Calculated properties

PBEsol run on Pd4CuAl3 (space group P4/mmm, #123) finished: average DOS within approximately ±0.4 eV of the Fermi level = 0.327 states/eV per atom
HISS run on LaRuIn5 (space group P4/mmm, #123), neutral vacancy on the In sublattice (V_In) (12-fold site), 28-site supercell finished: average DOS within approximately ±0.4 eV of the Fermi level = 0.433 states/eV per atom